At the SevenNet-l3i5+D3(BJ) (machine-learned potential) level, a F_{i}^× center in orthorhombic ordered Cd0.5Zn0.5O [Cmmm] (32-atom supercell, referenced to the pure elements) shows a formation enthalpy of -2.0 eV.

According to HSE06, V substituting for Hf (site 1 of 2) in Hf4Zr2C5 [R-3m] (1 in 12) has a DOS near E_F (about ±0.4 eV) of 0.332 states/eV per atom.

According to r2SCAN, an Al_{i}^× center in orthorhombic Al4NPAs2 [Pmm2] (simulation box of 32 atoms) has a DOS near E_F (about ±0.4 eV) of 0.123 states/eV per atom.

According to HSE12, tetragonal Zn2La4O (0 0 1) [I4/mmm] (slab thickness = 21.8 Å) (remark: doubtful: it includes the strain energy of another functional's geometry) has a surface energy σ of 0.8 J/m².

According to PET-MAD-S 1.6 (machine-learned potential), a Pt_{Pd} center (4-fold site) in orthorhombic Al4AgPd3Y2 [C222] (1 out of 9) has a ΔE_sub of -0.7 eV.

At the r2SCAN level, monoclinic Al10Ga2SiAs5Sb6 [Cm] (far configuration) shows a closest separation of the Si atom pair of 7.320 Å.

According to PBEsol, rhombohedral Al4Co3 (0001) [R-3m] (slab thickness = 19.2 Å) has a theoretical band gap of 0.0 eV.

In experiments on bulk BeO (P63mc), the band gap is 10.59 eV (ground-state structure, not zinc-blende; at Γ). According to r2SCAN, zinc blende BeO (1 1 0) (slab thickness = 10.8 Å) has a theoretical band gap of 6.5 eV.